Formula & Symmetry & Method & Mean atomic volume [A^3/atom] \\
\hline
Cd3SeS2 & Cmc21 & r2SCAN & 26.5 \\
NpAl$_3$ & Pm$\bar{3}$m & r2SCAN & 19.4 \\
Lu$_2$Pt & Pnma & r2SCAN+rVV10 & 22.7 \\
ordered Mg$_{0.5}$Zn$_{0.5}$SiSb$_{0.0625}$As$_{1.9375}$ & P1 & r2SCANh & 22.5 \\
Fe$_5$Pt$_3$ & Cmmm & PBEsol & 13.0 \\
ZrTi$_2$O$_6$ & C2/m & r2SCAN & 11.5 \\
Ag$_5$Sb & Cmmm & r2SCAN+rVV10 & 18.3 \\
Li$_2$ScIn$_2$ & R$\bar{3}$m & r2SCAN & 21.2 \\